Crystal & Space group & System & Functional & Remark & Surface energy σ [J/m²] \\
\hline
Ca4AuAgN2(010) & No. 38 & 5.3 Å film & HISS & doubtful: it includes the strain energy of another functional's geometry & 1.29 \\
LaCoPdSb2(110) & No. 129 & 4.5 Å film & MACE-MPA-0 (machine-learned potential) & - & 0.73 \\